Within B3LYP-D4/C-PCM with 12 explicit outer waters, aqueous [Hf(C2H3O2)2(OH)3(H2O)]⁻ (pentagonal bipyramidal, singlet, ligand bound by 3 carboxyl O; ligand, in any protonation state: acetate) is found to have a mean hafnium–carboxyl oxygen bond length of 2.276 angstrom, an average Hf–O(hydroxide) bond length of 2.062 angstrom, an average hafnium–water bond length of 2.322 angstrom, a number of H-bonds donated by the solute to the outer waters of 3 and a number of hydrogen bonds accepted from outer-sphere water molecules of 8.